Simulation summary

Compound & Symmetry & Theory & Result \\
\hline
orthorhombic Y$_5$P$_4$Se & Immm, No. 71 & r2SCAN & imaginary part of the interband dielectric function at 0.5 eV 13; imaginary part of the interband dielectric function at 0.75 eV 2.5; imaginary part of the interband dielectric function at 1 eV 0.97; imaginary part of the interband dielectric function at 1.25 eV 0.56; imaginary part of the interband dielectric function at 1.5 eV 0.63; imaginary part of the interband dielectric function at 2 eV 5.8 \\
Pb2CdPtO6 & Cmmm & r2SCAN & imaginary part of the interband dielectric function at 3 eV 3.7; imaginary part of the interband dielectric function at 5 eV 4.4 \\
tetragonal SrIrPtGa$_2$ intermetallic & P4/nmm, No. 129 & r2SCAN & imaginary part of the interband dielectric function at 0.5 eV 49; imaginary part of the interband dielectric function at 0.75 eV 38; imaginary part of the interband dielectric function at 1 eV 23; imaginary part of the interband dielectric function at 1.25 eV 20; imaginary part of the interband dielectric function at 1.5 eV 27; imaginary part of the interband dielectric function at 2 eV 23 \\
tetragonal ZnGaSn$_2$ intermetallic & P4/mmm, No. 123 & r2SCAN & imaginary part of the interband dielectric function at 0.5 eV 124; imaginary part of the interband dielectric function at 0.75 eV 68; imaginary part of the interband dielectric function at 1 eV 53; imaginary part of the interband dielectric function at 1.25 eV 58; imaginary part of the interband dielectric function at 1.5 eV 40; imaginary part of the interband dielectric function at 2 eV 18 \\
monoclinic palladium aluminum selenide Pd$_8$Al$_2$Se & C2/m, No. 12 & r2SCAN & imaginary part of the interband dielectric function at 0.5 eV 69; imaginary part of the interband dielectric function at 0.75 eV 42; imaginary part of the interband dielectric function at 1 eV 30; imaginary part of the interband dielectric function at 1.25 eV 23; imaginary part of the interband dielectric function at 1.5 eV 22; imaginary part of the interband dielectric function at 2 eV 18 \\
tetragonal lanthanum nickel oxide LaNiO$_3$ & I4/mcm, No. 140 & r²SCAN+U & imaginary part of the interband dielectric function at 0.5 eV 4.2; imaginary part of the interband dielectric function at 0.75 eV 5.0; imaginary part of the interband dielectric function at 1 eV 7.2; imaginary part of the interband dielectric function at 1.25 eV 7.4; imaginary part of the interband dielectric function at 1.5 eV 5.3; imaginary part of the interband dielectric function at 2 eV 3.3 \\
orthorhombic scandium magnesium oxide Sc$_3$MgO & Cmcm, No. 63 & r2SCAN & imaginary part of the interband dielectric function at 3 eV 6.7; imaginary part of the interband dielectric function at 5 eV 5.1 \\
RhZn15 & P-6m2 & r2SCAN & imaginary part of the interband dielectric function at 3 eV 21; imaginary part of the interband dielectric function at 5 eV 3.8 \\
tetragonal VRh$_2$Pt intermetallic & P4/mmm, No. 123 & r2SCAN & imaginary part of the interband dielectric function at 3 eV 23; imaginary part of the interband dielectric function at 5 eV 5.8 \\
tetragonal Ta$_3$Pt$_4$ intermetallic & I4/mmm, No. 139 & r2SCAN & imaginary part of the interband dielectric function at 0.5 eV 33; imaginary part of the interband dielectric function at 0.75 eV 32; imaginary part of the interband dielectric function at 1 eV 20; imaginary part of the interband dielectric function at 1.25 eV 21; imaginary part of the interband dielectric function at 1.5 eV 21; imaginary part of the interband dielectric function at 2 eV 17 \\
tetragonal Y$_5$Ru$_2$Bi intermetallic & I4/mcm, No. 140 & r2SCAN & imaginary part of the interband dielectric function at 0.5 eV 60; imaginary part of the interband dielectric function at 0.75 eV 42; imaginary part of the interband dielectric function at 1 eV 28; imaginary part of the interband dielectric function at 1.25 eV 26; imaginary part of the interband dielectric function at 1.5 eV 24; imaginary part of the interband dielectric function at 2 eV 20 \\
tetragonal strontium copper germanide SrCu$_9$Ge$_4$ & I4/mcm, No. 140 & r2SCAN & imaginary part of the interband dielectric function at 0.5 eV 36; imaginary part of the interband dielectric function at 0.75 eV 44; imaginary part of the interband dielectric function at 1 eV 51; imaginary part of the interband dielectric function at 1.25 eV 48; imaginary part of the interband dielectric function at 1.5 eV 37; imaginary part of the interband dielectric function at 2 eV 30 \\
cubic LaYRuPd intermetallic & F$\bar{4}$3m, No. 216 & r2SCAN & imaginary part of the interband dielectric function at 3 eV 12; imaginary part of the interband dielectric function at 5 eV 7.8 \\
monoclinic Ba$_2$Ru$_2$Si$_2$C & C2/m, No. 12 & r2SCAN & imaginary part of the interband dielectric function at 3 eV 8.7; imaginary part of the interband dielectric function at 5 eV 6.3 \\
Pd3AgZn4 & Pmmm & r2SCAN & imaginary part of the interband dielectric function at 3 eV 6.1; imaginary part of the interband dielectric function at 5 eV 5.9 \\
hexagonal LuNiAl intermetallic & P$\bar{6}$2m, No. 189 & r2SCAN & imaginary part of the interband dielectric function at 3 eV 14; imaginary part of the interband dielectric function at 5 eV 6.6 \\